DFT results

Q: What does ωB97M-V//ωB97X-D3(BJ) give for the gas-phase dissociation GaMeBr⁺ → GaMe⁺ + Br (remark: not checked against measurements)?
A: The dissociation energy at 0 K is 3.21 eV.

Q: What does harmonic transition-state theory on optB88-vdW//rev-vdW-DF2 give for breakdown of CHCC already adsorbed on molybdenum (110) into CH* and C2* (remark: the same calculation in rev-vdW-DF2 missed its lab check on barriers)?
A: The log10 of the forward rate constant in s⁻¹ (200 °C) is 8.4, the log10 of the forward rate constant in s⁻¹ (300 °C) is 9.2, the log10 of the forward rate constant in s⁻¹ (400 °C) is 9.8 and the log10 of the backward rate constant in s⁻¹ (300 °C, per site at unit coverages) is 1.0.

Task: estimate the HSE result for V_O near the orthorhombic Hf0.5Zr0.5O2(100)/amorphous SiO2 interface (site 5.9 Å inside orthorhombic Hf0.5Zr0.5O2, counted from interface 1, coordinated to 1 Hf and 2 Zr) (remark: one site in one model).
Answer: net spin moment (charge state -2) 0.00 μB and shortest distance across the vacancy, Zr-Zr (charge state -2) 3.28 Å

Q: What does ωB97M-V//ωB97X-D3(BJ) give for the gas-phase ion-pair formation e⁻ + Zr(NEt2)2 → Zr(NEt2)⁻ + NEt2⁺ (rearranged) + e⁻ (remark: not checked against measurements; a ground state's spin is unsure; spin-contaminated)?
A: The thermochemical threshold energy at 0 K is 8.43 eV.

Q: What does r2SCAN+rVV10 give for CF4 adsorbed on the fluorinated m-HfO2(-111) surface with a surface F density of 18.3 nm⁻² (undissociated, 0.76 molecules/nm²) (remark: the surface is metastable, as it has a lower form)?
A: The shortest nonbonded distance from adsorbate F to surface Hf is 3.08 Å and the largest change in C-F bond length on adsorption is 0.022 Å.

Q: What does r²SCAN give for an O atom (bonded to 1 In and 2 Ga; 3.51 Å from the defect) at an O vacancy holding two H (charge +2; as one H on metal and a hydroxyl; the missing O was bonded to 2 In and 1 Zn; nearest metals In at 2.0 Å, In at 2.3 Å, Zn at 2.7 Å, Ga at 3.4 Å and Ga at 3.6 Å) in a-InGaZnO4 (remark: such values missed their lab check; a learned potential made the glass; the structure isn't a minimum in HSE06)?
A: The quadrupole coupling C_Q of ¹⁷O is -3.19 MHz and the field-gradient asymmetry η is 0.88.

Q: What does ωB97M-V/SMD//B3LYP-D4 give for the reaction in which HF2⁻ cleaves the Ti–N bond of Ti(OH)3-NHTi(OH)3, a model fragment of an oxidised titanium nitride surface, in an aqueous medium (pathway with the entering group first bound to the metal, at 1 M etchant with 3 more explicit waters) (remark: this method missed its lab check; the change with temperature is unreliable; the metal has fewer neighbors than in many solids, so may react far more easily than its film; the metal may hold too few waters; ωB97M-V's barriers on metals are below measured ones; forms with a further bridge, which can be much lower, were left out)?
A: The Gibbs energy barrier at 80 °C (largest rise from the reactants or any minimum reached first) is 38.1 kJ/mol and the log10 of the Eyring rate per bond in s⁻¹ (80 °C, 1 mol/L of etchant) is 7.2.

Task: estimate the HSE06-D3//r2SCAN+rVV10 result for adsorbed WCl6 on clean anatase-TiO2(101) (coverage 0.86 per nm², reacted: split into WCl5 (on O and Ti) and Cl (on Ti), 1 W-Cl bond opened) (remark: not checked against measurements; other products may be lower).
Answer: reactive adsorption energy from the gas (negative if exothermic) -2.23 eV

Task: estimate the r2SCAN+rVV10 result for MoO2Cl2 adsorbed on a full inhibitor layer of 1,2-ethanedithiol (bound by ethanedithiol + NH2* → C2H5S2* + NH3; 3.4 per nm²), less one molecule per cell, on amorphous Si3N4 surface with 4.3 NH2 nm⁻² and 4.3 NH nm⁻² (slab cell with a surface area of 1.16 nm²) (remark: not checked against measurements; one patch of a glass that a learned potential made; the reference layer relaxed to a lower form; the slab has a lower form).
Answer: molecular adsorption energy (negative if bound) -0.84 eV

Q: What does DFT-LDA give for tetragonal (P42/nmc) ZrO2 doped with Ta on 12.5% of the cation sites and charge-compensating vacancies on 3.12% of the cation sites (fully relaxed, single Zr27Ta4O64 SQS) (remark: not checked against measurements)?
A: The calculated band gap (counting any defect levels) is 3.51 eV.

Q: What does optB88-vdW//rev-vdW-DF2 give for CH3C(N)CH2O* dissociation to CH3C(N)CHO* + H* at the (111) surface of copper (remark: the same calculation in rev-vdW-DF2 missed its lab check)?
A: The activation barrier from the adsorbed reactant is 1.01 eV.

Task: estimate the rev-vdW-DF2//r2SCAN+rVV10 result for the reaction O-[C3H9Si]* + MoO2Cl2 → O-MoOCl2(O[C3H9Si])* at a full inhibitor layer of hexamethyldisilazane (bound by SiMe3(NHSiMe3) + H* → SiC3H9* + SiC3H11N; 2.8 per nm²) on amorphous SiO2 with 4.1 OH/nm² (slab cell with a surface area of 1.45 nm²) (remark: not checked against measurements; one patch of a glass that a learned potential made; the slab has a lower form).
Answer: transition-state energy (relative to the separated reactants) 1.18 eV, activation barrier (from the adsorbed state) 1.50 eV and reaction energy (from the separated reactants to the adsorbed products) -0.22 eV

Task: estimate the rev-vdW-DF2 result for cyclo[C(CHCH2)CHCHCHCH]* + O* → cyclo[C(CHCH)CHCHCHCH]* + OH* on Ir(211) (remark: this method missed its lab check).
Answer: activation barrier from the separately adsorbed reactants 1.54 eV

Task: estimate the optB88-vdW//r2SCAN+rVV10 result for the reaction Hf(NMe2)4 → Hf(NMe2)3* + NMe2* (Hf(NMe2)4 = tetrakis(dimethylamido)hafnium) at a full inhibitor layer of acetic acid (bound by AcOH + OH* → C2H3O2* + H2O; 4.1 per nm²) on amorphous MoO3 with 4.1 OH per nm² (a model of molybdenum's native oxide) (1.46 nm² cell) (remark: not checked against measurements; a lower path may exist; from a constrained structure, not a true saddle; includes a rearrangement of the surface; one patch of a glass that a learned potential made; other bonds change too; the reference layer relaxed to a lower form).
Answer: activation barrier (from the adsorbed state) 0.31 eV

Q: What does rev-vdW-DF2 give for an ordered monolayer of the phosphonic acid C6H7O3P (R-PO(OH)2 → RPO3H* + ½ H2, R = phenyl) on adsorbate-free Ru(0001) surface (surface density 4.54 molecules per nm², 2 in each cell) (remark: this kind of calculation missed its lab check)?
A: The monolayer thickness (from the uncoated surface's top atom to the molecules', not counting H) is 7.3 Å.

Q: What does r²SCAN give for one H sitting in an O vacancy of amorphous In-Ga oxide having In:Ga = 1:1 (total charge -1, r(In–H) = 1.73 Å, r(H···O) = 2.33 Å to the nearest O) (remark: a learned potential made the glass; this method's wavenumbers just missed their lab check)?
A: The highest harmonic wavenumber of H is 1788 cm-1 and the Bader charge of H is -0.36 e.